{"compound": "Rh(acac)(CO)2* → Rh(CO)2* + acac* step on rhodium (211) precovered with 11.2 B per nm²", "system": "1.78 nm² cell, acac: acetylacetonate", "method": "harmonic transition-state theory on optB88-vdW//rev-vdW-DF2", "remark": "the same calculation in rev-vdW-DF2 missed its lab check on clean surfaces' barriers; no saddle, and the path may rise further; may be too fast, as any rise to the separated fragments isn't counted", "common logarithm of the reaction probability per molecule striking the surface from the gas at 300 °C": 0.0}
{"compound": "decomposition of surface-bound HCHO to surface-bound CH2 and O on Mo(110) with 6.2 coadsorbed I atoms per nm²", "system": "1.12 nm² cell", "method": "harmonic transition-state theory on optB88-vdW//rev-vdW-DF2", "remark": "the same calculation in rev-vdW-DF2 missed its lab check on clean surfaces' barriers; any barrier to entering the layer is left out", "log10 of the reactive uptake coefficient at 300 °C, excluding site blocking by the layer": 0.0}
{"compound": "reaction Ru(C2H5)Cp(CO)2* → Ru(CH3CH)Cp(CO)2* + H* on Ru(0001) precovered with 10.1 O per nm²", "system": "1.59 nm² cell", "method": "harmonic transition-state theory on optB88-vdW//rev-vdW-DF2", "remark": "the same calculation in rev-vdW-DF2 missed its lab check on clean surfaces' barriers; the barrier may be too high, as the path starts above the reactants' lowest state; any barrier to entering the layer is left out; may be too fast, as any rise to the separated fragments isn't counted", "log10 of the reactive uptake coefficient at 300 °C, excluding site blocking by the layer": -8.4}
{"compound": "dissociation of adsorbed Ir(CH2CHCH2)3 into adsorbed Ir(CH2CHCH2)2(CH2CCH2) and H on NH-precovered Ir(211) (7.7 NH per nm²)", "system": "1.82 nm² cell", "method": "harmonic transition-state theory on RPBE//rev-vdW-DF2", "remark": "may be too fast, as any rise to the separated fragments isn't counted", "log10 of the reactive uptake coefficient at 300 °C, excluding site blocking by the layer": -29.8}
{"compound": "Al(C2H5)3_ad → Al(C2H5)2_ad + C2H5_ad on Cl-precovered RuAl(100) (Al-term., 5.6 Cl_ad/nm²)", "system": "1.07 nm² cell", "method": "harmonic transition-state theory on rev-vdW-DF2", "remark": "this method missed its lab check on clean surfaces' barriers; the search may have missed a lower arrangement of the layer; any barrier to entering the layer is left out; may be too fast, as any rise to the separated fragments isn't counted", "log10 of the reactive uptake coefficient at 300 °C, excluding site blocking by the layer": 0.0}
{"compound": "the reaction SiH3N(CH3)2* → N(CH3)2* + SiH3* on Si-terminated tetragonal MoSi2(112) precovered with 14.5 F per nm²", "system": "1.24 nm² cell", "method": "harmonic transition-state theory on optB88-vdW//rev-vdW-DF2", "remark": "the same calculation in rev-vdW-DF2 missed its lab check on clean surfaces' barriers; the layer has a lower arrangement that the search missed; the barrier may be too high, as the path starts above the reactants' lowest state; the surface itself rearranges; the layer rearranges into a higher form than its reference, and a lower one may exist; may include a further rebuilding of the surface; may be too fast, as any rise to the separated fragments isn't counted", "log10 of the reactive uptake coefficient at 300 °C, excluding site blocking by the layer": -24.3}
{"compound": "the reaction NiCp(NO)* → Ni(NO)* + (Cp)* on Al/Ni-terminated NiAl(110) precovered with 22.4 Ni per nm²", "system": "0.94 nm² cell", "method": "harmonic transition-state theory on r2SCAN+rVV10//rev-vdW-DF2", "remark": "the same calculation in rev-vdW-DF2 missed its lab check on clean surfaces' barriers; the surface itself rearranges; may include the slab's own magnetism; the layer rearranges into a higher form than its reference, and a lower one may exist; only an estimate, as no saddle converged; may be too fast, as any rise to the separated fragments isn't counted", "common logarithm of the reaction probability per molecule striking the surface from the gas at 300 °C": 0.0}
{"compound": "reaction Si2Cl6* → 2 SiCl3* on Ni/Si-terminated NiSi(111) precovered with 7.8 Ni per nm²", "system": "1.16 nm² cell", "method": "harmonic transition-state theory on optB88-vdW//rev-vdW-DF2", "remark": "the same calculation in rev-vdW-DF2 missed its lab check on clean surfaces' barriers; the path may rise further; only an estimate, as no saddle converged; may be too fast, as any rise to the separated fragments isn't counted", "common logarithm of the reaction probability per molecule striking the surface from the gas at 300 °C": 0.0}